Simulation summary

## h-BN-like layered hexagonal ZnS (layers held flat), σij = 0 for all components
r2SCAN+rVV10 results
Zn effective coordination number: 3.3
mean bond distance of Zn to its bonded neighbours: 2.297 Å
S effective coordination number: 3.3
mean bond distance of S to its bonded neighbours: 2.297 Å

## wurtzite-structure ZnS with 8.33% of its cation sites occupied by Ca, σ = 0, single SQS configuration, Zn₄₄Ca₄S₄₈
r2SCAN+rVV10 results
Zn effective coordination number: 4.0
mean bond distance of Zn to its bonded neighbours: 2.334 Å
Ca effective coordination number: 4.1
mean bond distance of Ca to its bonded neighbours: 2.646 Å
S effective coordination number: 3.9
mean bond distance of S to its bonded neighbours: 2.344 Å